Calculated properties

Crystal	Space group	Case	Functional	Remark	Seebeck coefficient at 900 K and a carrier concentration of 1e+18 cm⁻³ [μV K⁻¹]	Seebeck coefficient at 900 K and a carrier concentration of 1e+19 cm⁻³ [μV K⁻¹]	Seebeck coefficient at 900 K and a carrier concentration of 1e+20 cm⁻³ [μV K⁻¹]	Seebeck coefficient at 900 K and a carrier concentration of 1e+21 cm⁻³ [μV K⁻¹]
HfTi2Pd4Sb4	I-42m	electrons	r²SCAN with spin–orbit coupling	The undoped crystal's own electrons and holes change the coefficient by 10 μV/K or more up to 10¹⁸ per cm³ at 600 K and up to 10¹⁹ at 900 K, and the second set's often at heavier doping and lower temperature too. Those values, of which some even have their sign reversed, hang on the gap, and on giving electrons and holes the same relaxation time	26	-282	-377	-192
Mg2B24C	P-4n2	electrons	r²SCAN with spin–orbit coupling	-	-628	-431	-244	-107
Sr2Cu2ZrS5	C2/m, no. 12	hole transport	r²SCAN with spin–orbit coupling	The undoped crystal's own electrons and holes change the coefficient by 10 μV/K or more up to 10¹⁸ per cm³ at 300 K, up to 10¹⁹ at 600 K and up to 10²⁰ at 900 K, and the second set's often at heavier doping and lower temperature too. Those values, of which some even have their sign reversed, hang on the gap, and on giving electrons and holes the same relaxation time. r2SCAN usually makes a gap too narrow. HSE06 gives these bands a gap of 0.91 eV	-55	-5	240	150
Al2Te5	C2/m, no. 12	free carriers (electrons)	r²SCAN with spin–orbit coupling	The undoped crystal's own electrons and holes change the coefficient by 10 μV/K or more up to 10¹⁸ per cm³ at 900 K, and the second set's often at heavier doping and lower temperature too. Those values hang on the gap, and on giving electrons and holes the same relaxation time. r2SCAN usually makes a gap too narrow. HSE06 gives these bands a gap of 1.38 eV	-609	-426	-242	-114